Computed values

When an intermediate in the gas-phase ligand-exchange reaction Ta(CH$_3$O)$_5$ + Al(CH$_3$)$_3$ → Ta(CH$_3$O)$_4$(CH$_3$) + Al(CH$_3$O)(CH$_3$)$_2$ (spin singlet, original and newly formed bonds coexisting) is calculated with ωB97X-D3(BJ), the entropy with respect to the infinitely separated reactants (298 K, 1 bar) is -211.7 J/(mol K) and the q$_{Hirshfeld}$ (first reactant fragment) is 0.13 e.

When an intermediate in the gas-phase ligand-exchange reaction MoHCl$_3$ + AlH$_3$ → MoH$_2$Cl$_2$ + AlH$_2$Cl (multiplicity = 3, bonds present: both old and new) is calculated with ωB97X-D3(BJ), the entropy with respect to the infinitely separated reactants (298 K, 1 bar) is -140.2 J/(mol K), the length of the additional Mo-Al bond between the two reactants is 2.91 angstrom, the Mo–Al Mayer BO (additional inter-reactant bond) is 0.27, the q$_{Hirshfeld}$ (first reactant fragment) is 0.05 e and the spin density summed over the first reactant's atoms is 1.95.

We ran ωB97X-D3(BJ) on the product complex of the gas-phase protolysis TaH3Cp2 + N2H4 → TaH3(NH2NH)Cp + CpH (S = 0) and found that its entropy with respect to the infinitely separated reactants (298 K, 1 bar) is -119.9 J/(mol K) and its q$_{Hirshfeld}$ (first reactant fragment) is -0.09 e.

When the initial complex formed between In(CH$_3$)$_2$(OH) and H$_2$O in the gas phase before protolytic cleavage to In(CH$_3$)(OH)$_2$ and CH$_4$ (S = 0) is calculated with ωB97X-D3(BJ), the entropy with respect to the infinitely separated reactants (298 K, 1 bar) is -143.5 J/(mol K), the length of the additional O-H bond between the two reactants is 1.76 angstrom, the O–H Mayer BO (additional inter-reactant bond) is 0.12 and the q$_{Hirshfeld}$ (first reactant fragment) is -0.07 e.

We ran ωB97X-D3(BJ) on the product adduct of the vapor-phase abstraction step WOCl$_4$ + GeH$_3$ → WOCl$_3$ + GeH$_3$Cl (doublet state) and found that its entropy with respect to the infinitely separated reactants (298 K, 1 bar) is -134.5 J/(mol K), its q$_{Hirshfeld}$ (first reactant fragment) is -0.28 e and its spin density summed over the first reactant's atoms is 0.99.

When the reactant complex of the gas-phase oxidative addition Ru(tmm)(CO)2 + H2S → RuH(tmm)(SH)(CO)2 (singlet; tmm: trimethylenemethane) is calculated with ωB97X-D3(BJ), the entropy with respect to the infinitely separated reactants (298 K, 1 bar) is -150.3 J/(mol K) and the q$_{Hirshfeld}$ (first reactant fragment) is -0.19 e.

We ran ωB97X-D3(BJ) on the product complex of the gas-phase protolysis YCp3 + HCl → YCp2Cl + CpH (S = 0) and found that its entropy with respect to the infinitely separated reactants (298 K, 1 bar) is -111.6 J/(mol K) and its q$_{Hirshfeld}$ (first reactant fragment) is 0.29 e.

When the product adduct in the gas-phase ligand-exchange reaction of IrCl3 with SiH2Cl2 to give IrHCl2 and SiHCl3 (total spin 1) is calculated with ωB97X-D3(BJ), the entropy with respect to the infinitely separated reactants (298 K, 1 bar) is -164.7 J/(mol K), the length of the additional Ir-Cl bond between the two reactants is 2.73 angstrom, the Ir–Cl Mayer BO (additional inter-reactant bond) is 0.19, the q$_{Hirshfeld}$ (first reactant fragment) is -0.25 e and the spin density summed over the first reactant's atoms is 1.89.